HSE03 predicts that a (11-20) slab of CdHgTe2 [P3m1] (thickness t = 6.9 Å) has a calculated VBM–CBM gap of 1.93 eV.
MS1 predicts that a (100) slab of PbTe2 [I4/mcm] (thickness t = 6.9 Å) has a calculated VBM–CBM gap of 0.00 eV.
HSE06 gives a thin (11-20)-oriented layer of BaAg2Al (film thickness ~11 Å, plane indexed on the ordered lattice, Cu replacing the outermost Ag atoms) a calculated VBM–CBM gap of 0.00 eV.
HSE06 predicts that a (010) slab of NaLi2AsO4 [Pmn2_1] (thickness t = 10.4 Å) has a calculated VBM–CBM gap of 5.88 eV.
r²SCAN+D3(BJ) gives a (10-10) slab of LaAg3Sb2 [P-3m1] (thickness t = 16.0 Å) a calculated VBM–CBM gap of 0.00 eV.
HSE06 predicts that Sc2Pt3Sn [P-3m1] has a calculated VBM–CBM gap of 0.00 eV.
HISS gives a (010) slab of Sc2CuGa2 [C2/m] (thickness t = 8.2 Å) a calculated VBM–CBM gap of 0.00 eV.
HSE06 gives a (001) slab of LiInSi2O6 pyroxene (thickness t = 7.6 Å) a calculated VBM–CBM gap of 3.28 eV.
HSE06 gives SnO [P212121] a calculated VBM–CBM gap of 1.44 eV. Experimentally, SnO (P4/nmm) has a band gap of 0.7 eV (indirect, approximate).
r²SCAN+rVV10 gives NiZrGeAs [P4/nmm] a calculated VBM–CBM gap of 0.00 eV.
r2SCAN predicts that a (001) slab of Rh2Zn [I4/mmm] (thickness t = 21.9 Å) has a calculated VBM–CBM gap of 0.00 eV.
HISS predicts that a (11-20) slab of V2CS [R-3m] (thickness t = 9.1 Å) has a calculated VBM–CBM gap of 0.00 eV.
PBEsol+DMFT gives Pd2Co8Ni [C2/m] a calculated VBM–CBM gap of 0.00 eV.
HSE03 gives the (001) surface of ScAu4 [I4/m] (4.0 Å film) a calculated VBM–CBM gap of 0.00 eV.
PBEsol+SOC predicts that CeNi2P2 [I4/mmm] has a calculated VBM–CBM gap of 0.00 eV.
HSE06 gives a (11-20) slab of Ti2CAs [R-3m] (thickness t = 6.3 Å) a calculated VBM–CBM gap of 0.00 eV.
HSEsol gives a (010) slab of Pd5Te [C2/m] (thickness t = 4.0 Å) a calculated VBM–CBM gap of 0.00 eV. Experiment gives bulk Pd5Te (phase not stated) a band gap of 0 eV (a metal, no gap).
N12-SX gives a thin (11-20)-oriented layer of ScTlGeCl6 (film thickness ~10 Å, plane indexed on the ordered lattice, F replacing the outermost Cl atoms) a calculated VBM–CBM gap of 4.23 eV.
HSE06 predicts that a (001) slab of Cu2HfSSe2 [C2/m] (thickness t = 6.6 Å) has a calculated VBM–CBM gap of 1.41 eV.
r2SCAN gives a thin (110)-oriented layer of Nb4W3Mo4 (slab thickness of about 9 Å, surface indexed in the ordered cell) a calculated VBM–CBM gap of 0.00 eV.
HSE06 predicts that a (110) slab of Ru2CoCuAl4 [P4mm] (thickness t = 10.5 Å) has a calculated VBM–CBM gap of 0.00 eV.
HISS predicts that CdSnS2 [P6_3mc] has a calculated VBM–CBM gap of 1.75 eV.
PBEsol+DMFT gives a (100) slab of SrMnRhGe2 [I-4m2] (thickness t = 6.2 Å) a calculated VBM–CBM gap of 0.00 eV.
PBEsol gives a (010) slab of Pt5Ni [Cmmm] (thickness t = 17.4 Å) a calculated VBM–CBM gap of 0.00 eV.